DFT results

r²SCAN run on La3Al3Ge2 [Cmcm] finished: average Bader volume per La atom = 25.3 Å3, average Bader volume per Al atom = 20.0 Å3, average Bader volume per Ge atom = 32.3 Å3
r²SCAN run on Yb3AuIn3Ge2 [P-62m] finished: average Bader volume per Yb atom = 17.4 Å3, average Bader volume per Au atom = 26.8 Å3, average Bader volume per In atom = 23.1 Å3, average Bader volume per Ge atom = 28.4 Å3
r²SCAN run on SrIrAl4Si2 (strontium iridium aluminum silicide) [No. 123] finished: average Bader volume per Sr atom = 17.9 Å3, average Bader volume per Ir atom = 41.0 Å3, average Bader volume per Al atom = 7.6 Å3, average Bader volume per Si atom = 29.4 Å3
r2SCAN+U+rVV10 run on MgMn4Cr2O12 (magnesium manganese chromium oxide) [No. 5] finished: average Bader volume per Mg atom = 5.2 Å3, average Bader volume per Mn atom = 6.8 Å3, average Bader volume per Cr atom = 7.6 Å3, average Bader volume per O atom = 13.0 Å3
r²SCAN run on intermetallic Y5Ni2 [No. 15] finished: average Bader volume per Y atom = 22.2 Å3, average Bader volume per Ni atom = 34.4 Å3
r²SCAN run on Hf2Ti4Au3C3 (hafnium titanium gold carbide) [No. 15] finished: average Bader volume per Hf atom = 13.4 Å3, average Bader volume per Ti atom = 9.2 Å3, average Bader volume per Au atom = 23.7 Å3, average Bader volume per C atom = 13.4 Å3
r2SCAN+rVV10 run on Sr3Au2As4 [C2/m] finished: average Bader volume per Sr atom = 19.2 Å3, average Bader volume per Au atom = 27.4 Å3, average Bader volume per As atom = 28.1 Å3
r²SCAN run on Y2RuSnSi (yttrium ruthenium tin silicide) [No. 12] finished: average Bader volume per Y atom = 16.5 Å3, average Bader volume per Ru atom = 23.4 Å3, average Bader volume per Sn atom = 34.5 Å3, average Bader volume per Si atom = 18.4 Å3
r²SCAN run on YOsB4 (yttrium osmium boride) [No. 55] finished: average Bader volume per Y atom = 12.4 Å3, average Bader volume per Os atom = 15.5 Å3, average Bader volume per B atom = 8.3 Å3
r2SCAN+U run on olivine LiFePO4 finished: average Bader volume per Li atom = 3.1 Å3, average Bader volume per Fe atom = 10.1 Å3, average Bader volume per P atom = 2.8 Å3, average Bader volume per O atom = 14.2 Å3
r2SCAN+rVV10 run on C36H36N2Si2 [No. 2] finished: average Bader volume per N atom = 13.4 Å3, average Bader volume per H atom = 6.8 Å3, average Bader volume per Si atom = 4.4 Å3, average Bader volume per C atom = 12.2 Å3
r²SCAN run on Li2Al(CO3)(PO4) [P21/m] finished: average Bader volume per Li atom = 3.4 Å3, average Bader volume per Al atom = 3.2 Å3, average Bader volume per C atom = 3.4 Å3, average Bader volume per P atom = 2.6 Å3, average Bader volume per O atom = 15.6 Å3
r²SCAN run on intermetallic NiCu4Zn5 [No. 123] finished: average Bader volume per Ni atom = 12.2 Å3, average Bader volume per Cu atom = 12.6 Å3, average Bader volume per Zn atom = 12.0 Å3
r2SCAN+U run on RbCeMgBr6 (rubidium cerium magnesium bromide) [No. 163] finished: average Bader volume per Rb atom = 30.4 Å3, average Bader volume per Ce atom = 21.2 Å3, average Bader volume per Mg atom = 6.1 Å3, average Bader volume per Br atom = 43.2 Å3
r²SCAN run on YCu3Te3 (yttrium copper telluride) [No. 58] finished: average Bader volume per Y atom = 15.5 Å3, average Bader volume per Cu atom = 16.1 Å3, average Bader volume per Te atom = 35.0 Å3
r²SCAN run on intermetallic Ru2FeGa [No. 123] finished: average Bader volume per Ru atom = 15.9 Å3, average Bader volume per Fe atom = 10.1 Å3, average Bader volume per Ga atom = 10.7 Å3
r²SCAN run on Pt2RhSb [P4/mmm] finished: average Bader volume per Pt atom = 17.1 Å3, average Bader volume per Rh atom = 14.9 Å3, average Bader volume per Sb atom = 15.2 Å3
r²SCAN run on intermetallic Ba2Ag4Au3In [No. 115] finished: average Bader volume per Ba atom = 26.7 Å3, average Bader volume per Ag atom = 22.3 Å3, average Bader volume per Au atom = 27.2 Å3, average Bader volume per In atom = 23.5 Å3
r²SCAN run on intermetallic TiCu2Zn2 [No. 71] finished: average Bader volume per Ti atom = 11.4 Å3, average Bader volume per Cu atom = 13.5 Å3, average Bader volume per Zn atom = 14.6 Å3
r²SCAN run on NiGaGe (nickel gallium germanide) [No. 166] finished: average Bader volume per Ni atom = 13.4 Å3, average Bader volume per Ga atom = 14.6 Å3, average Bader volume per Ge atom = 16.6 Å3
r2SCAN+rVV10 run on C2H9AsN4O4S [No. 2] finished: average Bader volume per C atom = 5.9 Å3, average Bader volume per H atom = 2.4 Å3, average Bader volume per As atom = 7.9 Å3, average Bader volume per O atom = 17.1 Å3, average Bader volume per N atom = 16.1 Å3, average Bader volume per S atom = 33.3 Å3
r²SCAN run on ZrVCo4 [F-43m] finished: average Bader volume per Zr atom = 13.1 Å3, average Bader volume per V atom = 12.0 Å3, average Bader volume per Co atom = 13.3 Å3
r²SCAN run on Sc3VFe8 [R3m] finished: average Bader volume per Sc atom = 10.9 Å3, average Bader volume per V atom = 13.6 Å3, average Bader volume per Fe atom = 15.5 Å3
r2SCAN+U run on Na2FePdO4 (sodium iron palladium oxide) [No. 10] finished: average Bader volume per Na atom = 7.6 Å3, average Bader volume per Fe atom = 7.9 Å3, average Bader volume per Pd atom = 12.6 Å3, average Bader volume per O atom = 13.0 Å3
r²SCAN run on LiCeGe2 (lithium cerium germanide) [No. 62] finished: average Bader volume per Li atom = 3.6 Å3, average Bader volume per Ce atom = 22.9 Å3, average Bader volume per Ge atom = 28.7 Å3
r²SCAN run on intermetallic Pd4Ag3 [No. 139] finished: average Bader volume per Pd atom = 15.8 Å3, average Bader volume per Ag atom = 15.8 Å3
r2SCAN+rVV10 run on CsPdPaSe3 (cesium palladium protactinium selenide) [No. 11] finished: average Bader volume per Cs atom = 37.2 Å3, average Bader volume per Pd atom = 19.9 Å3, average Bader volume per Pa atom = 19.9 Å3, average Bader volume per Se atom = 32.7 Å3
r²SCAN run on LaP5O14 [No. 14] finished: average Bader volume per La atom = 18.1 Å3, average Bader volume per P atom = 2.9 Å3, average Bader volume per O atom = 16.4 Å3
r²SCAN run on LaSc2In3 [P4/mmm] finished: average Bader volume per La atom = 25.6 Å3, average Bader volume per Sc atom = 13.6 Å3, average Bader volume per In atom = 32.3 Å3
r²SCAN run on Cd2OSe [Pnma] finished: average Bader volume per Cd atom = 18.5 Å3, average Bader volume per O atom = 14.8 Å3, average Bader volume per Se atom = 29.5 Å3
r²SCAN run on intermetallic LaMg2Sn2 [No. 123] finished: average Bader volume per La atom = 26.3 Å3, average Bader volume per Mg atom = 9.7 Å3, average Bader volume per Sn atom = 44.2 Å3
r²SCAN run on body-centered cubic Pb finished: average Bader volume per Pb atom = 31.0 Å3